tantalum carbide Ta2C (P-3m1, no. 164), vacancy-assisted Sb migration, substitutional on the Ta site, paired with V_Ta; r²SCAN; magnetic moment of Sb at the transition state: 0 Bohr magnetons; saddle-point relaxation volume: 0.8 Å^3; nearest antimony-carbon distance at the transition state: 2.43 Å; nearest antimony-tantalum distance at the transition state: 2.75 Å
amorphous In-Ga-O with In:Ga = 1:2, In atom (bonded to 5 O and 1 H; to 5 O without the defect; 1.86 Å from the defect) at interstitial H (charge -1; as H on metal; nearest metals In at 1.8 Å, In at 1.9 Å, Ga at 2.6 Å, Ga at 3.0 Å and Ga at 3.1 Å); HSE06 on r2SCAN geometries (remark: such values missed their lab check, which had only other elements; a learned potential made the glass; usually not the lowest form at this charge; includes a lasting rearrangement of the glass); nuclear quadrupole interaction constant C_Q(¹¹⁵In): 234 MHz